First-principles data

With r2SCAN+D3(BJ)-ATM, we obtain for Ca4P2ClI (space group R-3m, rhombohedral) a cell volume per atom of 27.1 Å3/atom.
With LDA, we obtain for In2Al2N3P (space group Pmm2, orthorhombic) a formation enthalpy of -0.66 eV per atom.
Calculations on Zr4In2BO (space group P-3m1, trigonal) with PBEsol yield a cell volume per atom of 18.2 Å3/atom.
Calculations on SrLuZn2Ga2 (space group P-3m1) with PBEsol (remark: without LO-TO splitting) yield a highest phonon wavenumber at q = 0 (without LO–TO splitting) of 216 cm^-1.